La₅Si₃O (Fmmm) by r²SCAN+D3(BJ)-ATM => near-Fermi-level density of states (DOS, window half-width ≈ 0.4 eV) 0.778 states/eV per atom
TiMoTe₄ (P3̄m1) by LDA => near-Fermi-level density of states (DOS, window half-width ≈ 0.4 eV) 0.414 states/eV per atom
Sn₃PtS₄Se₄ (P1), neutral selenium-on-tin antisite (site 2 of 3), supercell size: 24 atoms by r²SCAN+D3(BJ) => average nearest-neighbor outward relaxation at the defect site -0.012 Å, max. displacement of host atoms 0.079 Å
LiH₃S₂ (C2/m) by PBEsol+D3 => CBM effective mass 0.51 m₀
CdSiP2 (I-42d), Te substituting for Si, 1 in 10 by r²SCAN => substitution energy 3.39 eV
YSc₃Al₄N₈ (Cm), neutral scandium vacancy (site 3 of 3), 64-atom supercell, elemental reference states by r²SCAN+D3(BJ)-ATM => formation energy E_f 9.24 eV
MgMoIr₂ (P4/mmm), ruthenium on the iridium site, sublattice concentration 1/16 by GGA-PBEsol => near-Fermi-level density of states (DOS, window half-width ≈ 0.4 eV) 0.624 states/eV per atom
Hg2V2O7 (C2/m) by GGA-PBEsol => median of the energy distribution of optical transitions 5.047 eV
AgTeF₆ (Fm3̄m) by r²SCAN+SOC => computed bandgap energy 0.00 eV
CoPt₄Pd (P4/mmm), (1 1 0) surface, 5.8 Å thick by r²SCAN => vacuum work function 5.32 eV
Ta₄Pt (I4/m), (1 0 0) surface, 7.1 Å thick by r²SCAN+D3(BJ)+SOC => vacuum work function 3.76 eV
Sc₅As₄Se (Immm) by r²SCAN => E_f -1.71 eV per atom
La₂Pd₂PAsO₂ (P4mm), neutral arsenic-on-phosphorus antisite, supercell size: 32 atoms by HSE06 => near-Fermi-level density of states (DOS, window half-width ≈ 0.4 eV) 0.302 states/eV per atom
Fe3CoNi, (11-20) film, about 7 Å thick, with Al for the outermost Fe by WC => vacuum work function 4.08 eV
Au₂Ag (Cmcm), (1 0 0) surface, 6.1 Å thick by GGA-PBEsol => vacuum work function 4.92 eV
Ta₂W₃ (P4/mmm) by GGA-PBEsol => softest optical mode frequency at q = 0 (negative if unstable) 48.77 cm^-1
Nb₃VRu₄ (P4/mmm), neutral niobium vacancy (12-fold site), supercell size: 32 atoms by HSEsol => near-Fermi-level density of states (DOS, window half-width ≈ 0.4 eV) 0.665 states/eV per atom
Pt₆Ni₅Al (C2/m), (1 0 0) surface, 6.5 Å thick by HSE06 (remark: doubtful) => vacuum work function 4.69 eV
GaAl3P2As2 (Amm2), neutral As vacancy, 32-atom cell, from the pure elements by PET-OMat-S (machine-learned potential) => formation energy E_f 3.44 eV
RbAlS₂ (C2), neutral sulfur vacancy (4-fold site), 32-atom supercell, elemental reference states by PET-OMat-S+D3(BJ) (machine-learned potential) => formation energy E_f 3.60 eV
Ti₅Si (R32), (101̄0) surface, 7.2 Å thick by HSE06 (remark: doubtful: it includes the strain energy of another functional's geometry) => specific surface energy 2.26 J m-2
CaMnSb₂ (P4/nmm) by GGA-PBEsol (remark: not the ground state) => near-Fermi-level density of states (DOS, window half-width ≈ 0.2 eV) 0.647 states/eV per atom, spin polarization near the Fermi level -6.50 %, maximum local spin moment 3.138 μ_B
MgZr6Sn (P-6m2), neutral Zr vacancy (site 1 of 2), 24-atom cell, from the pure elements by GGA-PBEsol => formation energy E_f 2.23 eV
Cu₂HgSnTe₄ (I4̄2m), titanium on the mercury site, sublattice concentration 1/4 by r²SCAN => lattice parameter a 6.256 Å, unit cell dimension c 12.35 Å, average nearest-neighbor distance at the 4-coordinate dopant site 2.671 Å, atomic volume change ΔΩ/Ω0 -0.240 %
YCo₂P₂ (P4/nmm), (1 0 0) surface, 5.8 Å thick by r²SCAN => specific surface energy 1.57 J m-2
PbB₂O₃F₂ (P31m) by rev-vdW-DF2 => computed bandgap energy 5.30 eV
Ta₅NbW₃Ru₃ (Pm), neutral ruthenium vacancy (site 1 of 3), 24-atom supercell, elemental reference states by vdW-DF3-opt1 (remark: doubtful: it includes the strain energy of another functional's geometry) => formation energy E_f 3.09 eV
SrCuBi (P6̄m2), (112̄0) surface, 18.2 Å thick by r²SCAN => vacuum work function 3.36 eV
AuTlBr4 (C2/m), sheet, 4 layers by HISS+SOC => computed smallest valence-to-conduction band gap at the same k-point 2.134 eV
CsK₂Cl₃ (Immm), (0 1 0) surface, 6.6 Å thick by HSE06 => VBM depth below vacuum 6.86 eV
In₄Ga₂As₃Sb₃ (Pm), neutral antimony-on-arsenic antisite (site 3 of 3), 24-atom supercell, elemental reference states by r²SCAN+SOC (remark: doubtful: it includes the strain energy of another functional's geometry) => formation energy E_f 0.26 eV
Sr₂MgPt₂Sn₃ (Cm), cadmium on the tin site (site 3 of 3), sublattice concentration 1/12 by r²SCAN => near-Fermi-level density of states (DOS, window half-width ≈ 0.4 eV) 0.389 states/eV per atom